Calculated properties

- amorphous InGaZnO4, O atom (bonded to 1 In and 2 Ga; 2.57 Å from the defect) at an O vacancy holding one H (charge -1; as H on metal; the missing O was bonded to 1 In, 1 Ga and 2 Zn; nearest metals Ga at 1.7 Å, Zn at 2.0 Å, Zn at 2.4 Å, In at 3.1 Å and Ga at 3.2 Å): LAK on r²SCAN geometries (remark: such values missed their lab check; a learned potential made the glass; it may ionize in a larger cell; metals trap two of the electrons, and in HSE06 such forms are almost never as stable as charge +1) C_Q (e²qQ/h) of ¹⁷O 4.00 MHz
- amorphous oxide with a metal composition of In:Ga:Zn = 5:1:6, O atom (bonded to 1 In, 1 Ga and 1 Zn; 1.54 Å from the defect) at interstitial H (charge -1; as a hydroxyl; nearest metals Zn at 2.4 Å, Zn at 2.5 Å, Zn at 2.5 Å, Ga at 2.7 Å and In at 2.8 Å): HSE06 on r²SCAN geometries (remark: such values missed their lab check; a learned potential made the glass; it may ionize in a larger cell; metals trap two of the electrons, and in HSE06 such forms are almost never as stable as charge +1; includes a lasting rearrangement of the glass) C_Q (e²qQ/h) of ¹⁷O 3.20 MHz
- amorphous oxide with a metal composition of In:Ga:Zn = 2:1:1, O atom (bonded to 1 In, 1 Ga and 1 Zn; to 2 In, 1 Ga and 1 Zn without the defect; 3.01 Å from the defect) at an O vacancy (charge +2; the missing O was bonded to 2 In and 1 Ga; nearest metals In at 2.2 Å, Ga at 2.7 Å, Zn at 2.7 Å, In at 2.7 Å and Zn at 3.0 Å): LAK on r²SCAN geometries (remark: such values missed their lab check; a learned potential made the glass; the sign means little, as η is near 1) C_Q (e²qQ/h) of ¹⁷O -3.81 MHz
- amorphous In-Ga oxide (In:Ga = 1:2), O atom (bonded to 1 In and 2 Ga at 1.83 to 2.19 Å), defect-free, quenched sample 2: r²SCAN with semicore states (remark: such values missed their lab check; a learned potential made the glass) C_Q (e²qQ/h) of ¹⁷O -4.94 MHz
- amorphous In-Zn-O with In:Zn = 1:5, O atom (bonded to 4 Zn; 2.93 Å from the defect) at an O vacancy (charge 0; the missing O was bonded to 3 In and 2 Zn; nearest metals In at 1.5 Å, Zn at 2.2 Å, Zn at 2.3 Å, In at 2.6 Å and In at 2.6 Å): HSE06 on r²SCAN geometries (remark: such values missed their lab check; a learned potential made the glass) C_Q (e²qQ/h) of ¹⁷O 3.67 MHz
- amorphous oxide with a metal composition of In:Ga:Zn = 1:1:2, O atom (bonded to 2 In and 1 Ga; 3.22 Å from the defect) at an O vacancy (charge 0; the missing O was bonded to 1 In, 1 Ga and 2 Zn; nearest metals In at 1.5 Å, Zn at 2.2 Å, Zn at 2.3 Å, Ga at 2.7 Å and Zn at 3.5 Å): DFT-r2SCAN (remark: such values missed their lab check; a learned potential made the glass) C_Q (e²qQ/h) of ¹⁷O -4.35 MHz, electric field gradient asymmetry parameter 0.77
- amorphous oxide with a metal composition of In:Ga:Zn = 1:2:1, O atom (bonded to 3 In and 1 Ga at 2.06 to 2.37 Å), quenched, defect-free, sample ID 4: HSE06 on r²SCAN geometries (remark: such values missed their lab check; a learned potential made the glass) C_Q (e²qQ/h) of ¹⁷O -3.08 MHz
- amorphous Ga-Zn-O with Ga:Zn = 5:1, O atom (bonded to 3 Ga; 2.60 Å from the defect) at an O vacancy holding one H (charge +1; as H on metal; the missing O was bonded to 3 Ga; nearest metals Ga at 1.8 Å, Ga at 2.2 Å, Ga at 2.4 Å, Ga at 3.3 Å and Ga at 3.5 Å): HSE06 on r²SCAN geometries (remark: such values missed their lab check; a learned potential made the glass) C_Q (e²qQ/h) of ¹⁷O 5.78 MHz